First-principles data

Crystal, Space group, System, Functional, Quasiparticle renormalization factor Z at EF from G₀W₀ on top of r²SCAN, Band narrowing at EF from r2SCAN to G0W0 [%], G0W0 occupied bandwidth (r2SCAN starting point) [eV]
Sr2ZrNbO6, #14, start: r²SCAN, G0W0 from r²SCAN, 0.56, 9, 0.59
CoGe, #189, start: r²SCAN, G0W0 from r²SCAN, 0.63, 14, 13.70
ZrN, #194, start: r²SCAN, G0W0 from r²SCAN, 0.72, 0.00, 7.75
Ta4C3SCl, R3m, start: r²SCAN, G0W0 from r²SCAN, 0.73, -7, 8.91
K4Sn3Nb8O24, #160, start: r²SCAN, G0W0 from r²SCAN, 0.62, 2, 0.44
YB, #166, start: r²SCAN, G0W0 from r²SCAN, 0.66, 5, 10.68
Ta3O5F4, P21, start: r²SCAN, G0W0 from r²SCAN, 0.59, 3, 0.52
ScHfTe3, #44, start: r²SCAN, G0W0 from r²SCAN, 0.66, -4, 6.51
Sc3BiSb2, P-3m1, start: r²SCAN, G0W0 from r²SCAN, 0.69, -14, 5.06